formula & symmetry & system & theory & remark & apparent carrier density from the size of the mean Hall coefficient at 295 K [×10²² cm⁻³] & Hall mobility at 295 K per nm of mean free path [cm²/(V s)] \\
\hline
TaNiP2 & Pnma & r2SCAN structure, axes b < a < c & LAK + Boltzmann transport with a constant mean free path & the same calculation in r2SCAN missed its lab check & 1.05 & 2.31 \\